DFT results

- solution-phase reaction H2O2 + Ge(OH)(GeH3)2(SiH3) → H2O + Ge(OH)(GeH3)(SiH3)(OGeH3) (solvent: water), 1 M undissociated species in pure water, implicit solvent only: DLPNO-CCSD(T)/CBS//B3LYP-D4 plus ωB97M-V/SMD solvation (remark: checked against only a few measurements) Gibbs energy of reaction at 25 °C -367.6 kJ/mol
- solution-phase reaction H2O2 + Ge(OH)(GeH3)(SiH3)2 → H2O + Ge(OH)(GeH3)(SiH3)(OSiH3) (solvent: water), 1 M undissociated species in pure water, implicit solvent only: ωB97M-V/SMD//B3LYP-D4 (remark: checked against only a few measurements) Gibbs energy of reaction at 25 °C -443.5 kJ/mol, electronic energy of reaction -457.5 kJ/mol